Task: estimate the RPBE result for interstitial hydrogen at the coincidence interface of NiAl(110) and wurtzite AlN(000-1) with N termination (one solute atom per 0.93 nm², matched at 8:11 surface cells, rotated by 12.4°, AlN strained by 3.7% and -2.7%) (remark: not checked against measurements; an idealized interface, with no sites tried inside the AlN).
Answer: segregation energy from an interstitial site in bulk NiAl (negative if bound) (most stable site) -0.77 eV